With DFT-r2SCAN, we obtain for La3LuO6 [Cm, no. 8] an E_form of -3.74 eV atom⁻¹.

With optB86b-vdW, we obtain for PdAgAuIn [P3m1, no. 156] an E_form of -0.10 eV atom⁻¹.

Calculations on Fe4CdB4Pb [Cmmm, no. 65] with DFT-PBE yield an E_form of 0.00 eV atom⁻¹.

With DFT-r2SCAN, we obtain for GeSi5C5Sn [Cm] (remark: doubtful: it includes the strain energy of another functional's geometry) an E_form of 0.18 eV atom⁻¹.

Calculations on Ag6InAu [P4/mmm] with PET-OMAD-S (machine-learned potential) yield an E_form of -0.04 eV atom⁻¹.

With DFT (LDA), we obtain for NbReS4 [P-6m2, no. 187] an E_form of -0.87 eV atom⁻¹.

Calculations on SrCaHfZrO6 [F-43m, no. 216] with PW91 (remark: doubtful: it includes the strain energy of another functional's geometry) yield an E_form of -3.37 eV atom⁻¹.

Calculations on Pd4PtGe [P-6m2, no. 187] with DFT (LDA) (remark: doubtful: it includes the strain energy of another functional's geometry) yield an E_form of -0.18 eV atom⁻¹.

With DFT-r2SCAN, we obtain for Sr2TiSnO6 [I4/m, no. 87] an E_form of -2.96 eV atom⁻¹.

Calculations on Au2Cu2In3Sn [Pmm2, no. 25] with DFT-r2SCAN yield an E_form of -0.09 eV atom⁻¹.

With DFT-PBEsol, we obtain for SiMoTa2O8 [P-4m2, no. 115] (remark: doubtful: it includes the strain energy of another functional's geometry) an E_form of -2.19 eV atom⁻¹.

Calculations on zinc-blende VN [F-43m] with MS2 yield an E_form of -0.81 eV atom⁻¹. As measured, VN (Fm-3m) has a formation enthalpy of -52 kcal/mol, or -1.13 eV/atom (298 K).